Calculated properties

Calculations on a La atom occupying an Y lattice site (La(Y)) in CuY2Se in R-3m, rhombohedral (on 1 of 14 sublattice sites) with SOGGA yield a density of states within about 0.4 eV of the Fermi level of 0.747 states/eV per atom.
Calculations on Cs2K2CdP2 in R-3m with mBEEF yield an energy of formation of -0.45 eV per atom.